Simulation summary

Crystal, Symmetry, System, Functional, Remark, Result
BeSiO3, "Cc, #9", NM calculation, r2SCAN, -, compression modulus 88 GPa
OsNb4N3H2, "P-6m2, #187", NM calculation, r2SCAN, -, shear modulus 125 GPa; tensile modulus 328 GPa
Zr3VAs5, "P63/mcm, #193", -, r2SCAN, -, density 7.06 g/cm^3; energy above the convex hull of competing phases 220 meV/atom; E_coh per atom 4.85 eV/atom; N(EF) 0.37 per eV per atom
KIn(CN2)2, "C2/m, #12", -, an optimally tuned hybrid with spin-orbit coupling, -, computed bandgap 4.9 eV
SnAsTe, "P-3m1, #164", -, r2SCAN+rVV10, -, atomic volume 27 A^3/atom
CsMgSb, "P4/nmm, #129", -, r2SCAN+rVV10, -, computed smallest direct gap 1.21 eV
Sc2TeO6, "P42/mnm, #136", -, PBE, -, density 4.76 g/cm^3; energy above the convex hull of competing phases 12 meV/atom; E_coh per atom 5.69 eV/atom
Mg5Tl, "R32, #155", -, r2SCAN, -, formation energy 0.0 eV/atom
Cs3H2, "R32, #155", -, r2SCAN, -, net magnetization 0.0 μ_B/atom
Y2FeRuO7, "Imma, #74", -, r2SCAN+U, -, density 5.70 g/cm^3; energy above the convex hull of competing phases -9 meV/atom; N(EF) 0.01 per eV per atom
MgWNi6, "P4/mmm, #123", -, r2SCAN, -, computed bandgap 0.0 eV
LaRuRhP2, P4/nmm, -, r2SCAN, the magnetic order is undecided, net magnetization 0.1 μ_B/atom
Cr2BeB2, P4/mbm, -, r2SCAN, -, formation energy -0.4 eV/atom
Ca8YFe, "P-3m1, #164", -, r2SCAN, -, atomic volume 39 A^3/atom
KMn3O4, "I-4, #82", -, r2SCAN+U, -, E_AFM − EFM at the same geometry -77.3 meV per magnetic atom; Δ(E_↑↓ − E_↑↑) per 1% increase in cell volume 1.49 meV per magnetic atom; relative volume excess of the ferromagnetic state over the antiparallel spin state 0.95 %; ferromagnetic moment size normalised to that in the antiparallel configuration 1.02
ZrCuAl, Imma, -, r2SCAN, -, shear modulus 82 GPa; tensile modulus 202 GPa
NaClF4, "C2/m, #12", -, r2SCAN, -, net magnetization 0.0 μ_B/atom
LaCrS3, "Pnma, #62", -, PBE, -, maximum local moment m_max 2.57 μB; spontaneous magnetization 0.00 T; energy change from FM to the most stable non-FM ordering -10 meV per magnetic atom
elpasolite K2NaCrF6, -, -, r2SCAN, -, computed bandgap 3.7 eV
NbNi2B2C, "I4/mmm, #139", -, PBE, -, net magnetization 0.0 μ_B/atom
Li2BeF4, "Pbam, #55", -, r2SCAN0, -, computed smallest direct gap 12.70 eV; density 2.99 g/cm^3; energy above the convex hull of competing phases 146 meV/atom
CoNbCl6, "R3, #146", -, r2SCAN+U, -, atomic volume 26 A^3/atom
LaFe3(BO3)4, R32, -, r2SCAN, -, net magnetization 0.0 μ_B/atom
Na3AgS2, "Ibam, #72", -, r2SCAN, -, net magnetization 0.0 μ_B/atom